Calculated properties

Within r2SCAN+rVV10, the (10-11) surface of Mo5Ru in P-3m1 is found to have a surface energy γ of 3.2 J m-2.
K2MgFeC6N6 in P21/c, monoclinic was studied in DFT-HSE06, where its calculated direct band gap equals 6.09 eV.
Ga2TlKTe3 in C2/m, monoclinic was studied in r2SCAN+rVV10, where its κ_lat along the a axis at 300 K from the phonon Boltzmann equation in r2SCAN equals 0.73 W m⁻¹ K⁻¹, its component of the lattice thermal conductivity tensor along b at 300 K (DFT-r2SCAN, BTE) equals 0.61 W m⁻¹ K⁻¹, its c-axis phonon thermal conductivity κph at T = 300 K (Boltzmann transport equation, r²SCAN meta-GGA) equals 0.49 W m⁻¹ K⁻¹, its Λ50 at 300 K (phonon BTE, r2SCAN) equals 9.3 nm, its Tr(κL)/3 of the isotopically pure material at 300 K (BTE, r2SCAN functional) equals 0.60 W m⁻¹ K⁻¹ and its proportion of heat-carrying phonon scattering due to four-phonon interactions in an r2SCAN BTE calculation at 300 K equals 19.8 %.
Ga2PtGeS4 in P1, triclinic was studied in DFT-r2SCAN, where its magnetization M equals 0.0 Bohr magnetons per atom.
V2O4F in Cm, monoclinic was studied in r2SCAN+U+rVV10, where its maximum local magnetic moment equals 0.65 Bohr magnetons, its magnetization equals 0.00 T and its energy gain of the FM state over the most stable alternative spin configuration equals -2.2 meV per magnetic atom.
Within phonons alone in r2SCAN, at 300 K, Be8BC3 in Pm-3m is found to have an electronic mean free path ℓ at T = 300 K calculated with r²SCAN of 18.3 nm.
AuBa2P in Fm-3m, cubic (temperature: 600, carriers: holes, doping: 19) was studied in DFT-r2SCAN, where its ratio of the maximum p-type power factor along the best axis to the worst-axis power factor at the same carrier concentration (AMSET, 600 K) equals 1.0, its peak p-type ZT at 600 K with an assumed lattice thermal conductivity equals 1.36, its DP constant for holes equals 1.2 eV and its clamped-ion permittivity ε∞ used for AMSET transport calculations equals 14.9.
Within r2SCAN+U, VKO2 in C2/m, monoclinic is found to have a density of 4.10 g cm⁻³ and an energy relative to competing phases of 34 meV per atom.